Computed values

trigonal HfSiC2 in P3m1 by SevenNet-0 (machine-learned potential) -> formation energy -0.20 eV per atom